First-principles data

[TASK] interstitial H near the interface of Al2O3 on As-terminated In0.5Ga0.5As(001), In0.5Ga0.5As side, 1.3 Å from interface 2, where Al2O3 meets the lower As-terminated (001) surface of In0.5Ga0.5As, binds to 1 As in charge state +1 and to 1 As in charge state -1 (remark: one site in one model; not converged with the cell's size; a charge may be bound only by the small cell; the same calculation in HSE06 missed its lab check): effective correlation energy U (charge 0) = -0.50 eV
[hybrid DFT (HSE06)] beta-N4Si3, nearest-neighbor Vac(N)–O(N) pair, defect charge +1, electron spin 1/2, sites N (CN 3, ⟨N–Si⟩ = 1.73 Å) and N (CN 3, ⟨N–Si⟩ = 1.74 Å), point symmetry close to Cs (remark: this charge is never the stable one): net spin on all the N atoms = 0.31 electrons, net spin on all the O atoms = 0.04 electrons, net spin on all the Si atoms = 0.66 electrons
[r2SCAN-D4/SMD//B3LYP-D4] breaking of the Si-O bond in a cluster model of SiO2, SiF3-OSi(OH)3, on reaction with H2SO4 in the aqueous phase, associative route in 1 M pre-associated etchant with 3 extra explicit solvent waters (remark: this method missed its lab check): Gibbs energy of the reactant complex relative to the separated reactants (25 °C) = 7.0 kJ/mol, Gibbs energy of the first intermediate relative to the separated reactants (adduct, 25 °C) = 21.2 kJ/mol, Gibbs energy of the second transition state relative to the separated reactants (Si-O forms, 25 °C) = 53.6 kJ/mol, Gibbs energy of the second intermediate relative to the separated reactants (adduct, 25 °C) = 43.0 kJ/mol, Gibbs energy of the third intermediate relative to the separated reactants (adduct, 25 °C) = 50.5 kJ/mol, Gibbs energy of the fourth transition state relative to the separated reactants (Si-O breaks, 25 °C) = 57.9 kJ/mol
[LAK ΔSCF on r2SCAN geometries] a-InGaZnO (In:Ga:Zn = 1:1:2), O atom (neighbours Zn at 1.92 Å (which has 4 O), Zn at 1.97 Å (4 O), Zn at 2.01 Å (4 O), In at 2.29 Å (6 O)), undefected host, quenched structure no. 6 (remark: not checked against measurements; a learned potential made the glass): core-level O 1s binding-energy shift (relative to its element's mean in the defect-free film) = -0.13 eV
[ωB97M-V/SMD//B3LYP-D4] the transition state in the aqueous cleavage of the Si-H bond of Si(SiH3)3-H (a cluster model of silicon) by water (helped by H3PO4), 3 further explicit waters, etchant at 1 mol/L, direct path with no adduct; at this point: Si-O forms, Si-H breaks and 4 H transfers: Si-H Wiberg bond order (bond to the leaving group) = 0.38, intrinsic atomic orbital charge on the central Si = 0.24 e, intrinsic atomic orbital charge on the leaving H = -0.24 e, Si-O Wiberg bond order (forming bond) = 0.35
[rev-vdW-DF2] SiI2N(C(CH3)(NCH3))(CH3)* on NiSi(111) (Ni/Si termination) (remark: some starts fell apart, so it may be short-lived): longest Si-I bond length within the adsorbate = 2.57 Å
[ωB97X-D3(BJ)] gaseous AlOCl2⁻, singlet, anion of: dichlorooxoaluminium: Hirshfeld charge on the Al atom = 0.40 e, Hirshfeld charge on the O atom = -0.74 e, Hirshfeld charge on each Cl atom = -0.33 e
[r2SCAN+rVV10//rev-vdW-DF2] CH3CH2I adsorbed on Mo(110) with a precoverage of 2.7 CH2CHCH2 nm⁻², surface cell area 1.12 nm² (remark: the same calculation in rev-vdW-DF2 missed its lab check on clean surfaces): adsorption energy (negative if bound) = -1.20 eV, change in adsorption energy from the clean surface (positive if weaker) = 0.36 eV
[HSE06 on r2SCAN geometries] amorphous In-Ga-Zn oxide (In:Ga:Zn = 3:2:1), O atom (of a hydroxyl; neighbours Zn at 2.06 Å (which has 5 O), Ga at 2.11 Å (5 O), In at 2.49 Å (6 O); H at 0.970 Å; 0.97 Å from the defect) at interstitial H (charge -1; as a hydroxyl; nearest metals Zn at 2.5 Å, Ga at 2.5 Å, In at 2.7 Å, In at 2.8 Å and Ga at 3.0 Å) (remark: such values missed their lab check; a learned potential made the glass; metals trap two of the electrons, and in HSE06 such forms are almost never as stable as charge +1): quadrupole coupling C_Q of ¹⁷O = -6.11 MHz, field-gradient asymmetry η = 0.55
[DFT (r2SCAN)] carbon-doped Si3Ge (P-4m2) containing 7.5×10²⁰ cm⁻³ of substitutional C_Ge (6.25% of that sublattice), ordered alloy, periodically repeated neutral dopants, lattice constants fixed at the undoped r2SCAN values, no SOC (remark: not checked against measurements): band velocity relative to the undoped band's (corrected for the array's band folding, conduction band, at the level that one electron per dopant would reach) = 0.97, spectral weight kept by the unfolded band (conduction band, at the level that one electron per dopant would reach) = 91 %, share of the band on C (conduction band, at the level that one electron per dopant would reach) = 1.8 %, share of the band on the replaced atom before doping (conduction band, at the level that one electron per dopant would reach) = 1.7 %
[r2SCAN+rVV10] hydroxyl-covered (111) facet of bixbyite-structured In2O3 carrying 3.4 bridged OH groups per square nanometer, after taking up 4.5 HF per square nanometer, reaction HF(g) → HF(surface, split or whole), 1.78 nm² surface cell (remark: not checked against measurements; a rebuilt layer, which a real surface needn't reach): mean reaction energy (from zero up to this coverage) = -1.48 eV, mean reaction energy (from 3.4 per nm² up to this coverage) = -1.30 eV
[r2SCAN-D4/SMD//B3LYP-D4] aqueous-phase reaction between H2O and GeH2(OH)(SiH3) forming GeH2(OH)2 and SiH4, 1 mol dm⁻³ in pure water, undissociated forms, no explicit solvent (remark: checked against only a few measurements): Gibbs energy of reaction at 25 °C = -33.7 kJ/mol
[r2SCAN on HSE06 geometries] InGaZnO4 [P2/m], vacancy of In, Ga and Zn ordered in rows, charge 0, spin 1/2, on the In site with 6 O at a mean 2.19 Å, about C1 symmetry, nucleus: Zn with 5 O at 1.92 to 2.22 Å, 2.99 Å from the atom with the most spin (remark: the state is in doubt; the isotropic part lacks core polarization): isotropic ⁶⁷Zn hyperfine coupling a = -6.29 MHz, axial ⁶⁷Zn hyperfine coupling b (A∥ = a + 2b) = 0.61 MHz
[r2SCAN+rVV10] Er-doped wurtzite GaN with Er on 33.3% of cation sites, fully relaxed, one Ga32Er16N48 SQS, lowest unconstrained polarization switching pathway found for 48 f.u. (remark: 4f levels left out): volume per cation site (at the transition state) = 26.76 Å³, c/a ratio (at the transition state) = 1.599, calculated band gap (at the transition state) = 1.9 eV
[harmonic transition-state theory on RPBE//rev-vdW-DF2] decomposition of CH3O* to CH3* and O* on the Sc/Si-terminated (010) surface of ScSi indexed with c < a < b (remark: the program warned about an electronic state): log10 of the backward rate constant in s⁻¹ (300 °C, per site at unit coverages) = -7.5
[DFT (r2SCAN)] a-InGaZnO (In:Ga:Zn = 10:1:1), In atom (neighbours O at 2.04, 2.06, 2.07, 2.21 and 2.23 Å; nearest metal In at 3.08 Å; 4.57 Å from the defect) at an O vacancy (charge +1; the missing O was bonded to 3 In; nearest metals In at 1.7 Å, In at 2.2 Å, In at 2.3 Å, In at 3.2 Å and In at 3.6 Å) (remark: not checked against measurements; a learned potential made the glass; this method's Ga and In couplings were 30 to 70% too small in two measured radicals; the isotropic part lacks core polarization; this form is never the stable one in HSE06): isotropic ¹¹⁵In hyperfine coupling = 49.4 MHz, principal ¹¹⁵In hyperfine value (smallest in size) = 45.7 MHz, principal ¹¹⁵In hyperfine value (middle in size) = 46.4 MHz, principal ¹¹⁵In hyperfine value (largest in size) = 56.3 MHz
[HSE06 on r2SCAN geometries] non-crystalline Ga2O3, O atom (bonded to 3 Ga; 3.32 Å from the defect) at an O vacancy (charge +2; the missing O was bonded to 3 Ga; nearest metals Ga at 2.2 Å, Ga at 2.4 Å, Ga at 2.7 Å, Ga at 3.4 Å and Ga at 3.5 Å) (remark: such values missed their lab check; a learned potential made the glass): quadrupole coupling C_Q of ¹⁷O = 3.36 MHz
[B2GP-PLYP-D3(BJ)//ωB97X-D3(BJ)] gas-phase dissociative ionization e⁻ + SeH(tBu) → SeH + tBu⁺ + 2 e⁻ (remark: not checked against measurements): thermochemical threshold energy at 0 K = 9.20 eV
[r2SCAN+rVV10] amorphous Al2SiO5, reaction Si-O + NH3 → Si-NH2 + H-O of one molecule with one Si-O bond, at one 1.57 Å bond picked as typical, with the attacked Si bonded to 4 O, and the leaving O to 1 Si and 1 Al at an angle of 162° to the bond, in the product (remark: a learned potential made the glass; other bonds change too; the attacked bond doesn't fully break): Bader charge of the attacked Si = 3.22 e, Bader charge of the leaving O = -1.49 e, Bader charge of the molecule's N = -1.64 e, Bader charge of the transferred H = 0.64 e
[PBEsol on HSE06+D3(BJ) geometries] h-BN on monolayer WSe2, mean line of the regular B atoms inside the h-BN in a stack (remark: one small model of the interface): standard deviation over atoms of the initial-state B 1s shift = 0.00 eV
[transition-state theory on RPBE//r2SCAN+rVV10] amorphous SiO2 with 4.1 OH per nm², reaction O-H* + SiCl4 → O-SiCl3* + HCl (first ligand exchange), 1.45 nm² cell (remark: r2SCAN+rVV10 missed its lab check on barriers; one patch of a glass that a learned potential made): log10 of the rate of crossing the barrier in s⁻¹ (from the gas at 1 Torr, per free site, 100 °C) = -19.3, log10 of the rate of crossing the barrier in s⁻¹ (from the gas at 1 Torr, per free site, 200 °C) = -15.2, log10 of the rate of crossing the barrier in s⁻¹ (from the gas at 1 Torr, per free site, 300 °C) = -12.5, log10 of the rate of crossing the barrier in s⁻¹ (from the gas at 1 Torr, per free site, 400 °C) = -10.6
[DFT (PBEsol)] Cu4Hf3Si2 [P-62m], after r2SCAN structural relaxation: mean Fermi velocity = 3.11 ×10⁵ m/s
[ωB97M-V/SMD//B3LYP-D4] aqueous oxidation of the Si-Si bond of SiH(GeH3)(SiH3)-SiH3 (a cluster model of SiGe) by peracetic acid, oxidation by a one-step mechanism, 1 mol dm⁻³ etchant, 3 explicit water molecules added (remark: this method missed its lab check): Gibbs energy of the reactant complex relative to the separated reactants (25 °C) = 23.0 kJ/mol, Gibbs energy of the transition state relative to the separated reactants (2 Si-O bonds form, Si-Si breaks, O-O breaks and 4 H transfers, 25 °C) = 114.3 kJ/mol, Gibbs energy of the product complex relative to the separated reactants (25 °C) = -457.6 kJ/mol
[r2SCAN+rVV10] beta-ZrF4 (100), top Zr atom (originally bonded to 6 F) carrying 1 hfac (the surface has 1 F fewer), 1.54 nm² surface cell: Bader charge of the Zr atom = 2.87 e, total Bader charge of the ligands = -0.60 e, outward displacement of the Zr atom = 0.01 Å, length of the Zr atom's shortest bond to the surface = 2.04 Å, number of the Zr atom's remaining bonds to the surface = 5